Simulation summary

Compound & Space group & Method & Shear modulus [GPa] & Young's modulus [GPa] \\
\hline
Mn2ErSi2 & #139 & DFT-r2SCAN & 90 & 220 \\
Ti6Cr6Ge3SiSb2 & P-6 & DFT-PBEsol & 70 & 183 \\
AlRh2Mn4Ge & #107 & DFT-r2SCAN & 59 & 151 \\
KLi2O3H3 & #11 & r2SCAN+rVV10 & 21 & 54 \\
Ca2FeO4 & Cmce & DFT-r2SCAN & 71 & 181 \\
NiCo2B2 & #58 & DFT-r2SCAN & 125.6 & 325 \\
Fe2NbSn & Fm-3m & DFT-PBEsol & 89 & 231 \\
Pt8Fe2MnCrMo4 & #123 & DFT-r2SCAN & 127 & 322 \\